Computed values

| Compound | System | Theory | Remark | Fermi contact coupling of 27Al at the atom carrying the most spin, charge state +1 [MHz] |
|---|---|---|---|---|
| oxygen vacancy near the a-Al2O3/a-SiO2 interface | 3.7 Å into the amorphous Al2O3 from interface 1, at a site bonded to 3 Al | HSE06 | one site in one model; this method missed its lab check | 262.0 |